Compound	Case	Theory	σnn(ε = 18%) [GPa]
Ag substituting for Cu at the Σ5 (210)[001] symmetric tilt grain boundary in fcc Cu	one Ag atom per 0.14 nm² of boundary, pulled along its normal at 0 K with the lateral lattice held, 30-site bicrystal 3.6 Å across at its narrowest with boundaries 12 Å apart, strain counted from the clean bicrystal's length, tension positive	r2SCAN meta-GGA	15.7